Calculated properties

## HfSi4C5 [I-4], (100) face, 7.1 Å film
LDA results
remark: doubtful: it includes the strain energy of another functional's geometry
surface energy: 3.77 J/m²

## PdAu3 [C2/m], (100) surface, 9.4 Å film
PET-MAD-S 1.6 (machine-learned potential) results
surface energy: 1.09 J/m²

## BiSi2NbO8 [I-4m2], (100) surface, 10.2 Å film
r²SCAN results
surface energy: 0.53 J/m²

## N-melilite (Y2Si3N4O3), (100) face, 7.6 Å film
PBEsol results
remark: doubtful: it includes the strain energy of another functional's geometry
surface energy: 2.49 J/m²

## rock salt NbC, (001) face, 11.1 Å film
PBEsol results
surface energy: 1.69 J/m²
experiment: NbC (Fm-3m): mean surface energy = 2.35 J/m²

## β-Zn2V2O7, (110) face, 5.0 Å film
PW91 results
remark: doubtful: it includes the strain energy of another functional's geometry
surface energy: 0.42 J/m²

## ordered Zr0.5Ti0.5O2 [Pmma], (100) face, 9.7 Å film
PBEsol results
surface energy: 0.86 J/m²

## baddeleyite (ZrO2), (010) face, 7.8 Å film
rigid-ion Morse (force field) results
surface energy: 3.82 J/m²
experiment: ZrO2 (monoclinic, P21/c): mean surface energy = 1.9 J/m² (surface enthalpy, derived from calorimetric data)